{"formula": "Hg1 I2 O2 Pb2", "sg": "No. 12", "xc": "B3LYP", "computed smallest direct gap [eV]": 3.241}
{"formula": "Ge1 Mg1 Se4 Zn1", "sg": "No. 82", "case": "constrained to the ZnCdGeSe₄ lattice", "xc": "DFT (PBEsol)", "computed smallest direct gap [eV]": 1.763}
{"formula": "magnesium cadmium zinc selenide MgCd₂ZnSe₄", "sg": "No. 160", "xc": "HSE06 hybrid DFT", "computed smallest direct gap [eV]": 1.835}
{"formula": "tin platinum sulfide Sn₂PtS₆", "sg": "No. 12", "xc": "HSE06 hybrid DFT", "computed smallest direct gap [eV]": 2.114}
{"formula": "Bi1 O3 Sb1", "sg": "No. 33", "xc": "DFT-LDA", "computed smallest direct gap [eV]": 2.316}
{"formula": "rock-salt PbSe", "sg": "Fm-3m", "case": "+1.8% shear strain between [001] and [110]", "xc": "MN12-SX", "computed smallest direct gap [eV]": 1.123, "experimental value": "unstrained PbSe (rocksalt, Fm-3m): smallest direct gap 0.29 eV (300 K)"}
{"formula": "magnesium cadmium zinc telluride Mg₂CdZnTe₄", "sg": "No. 25", "case": "+2.25% shear deformation between [010] and [100]", "xc": "HSE06 hybrid DFT", "computed smallest direct gap [eV]": 2.354}
{"formula": "CaTlSCl", "sg": "R3m", "xc": "HSE06 hybrid DFT", "computed smallest direct gap [eV]": 3.849}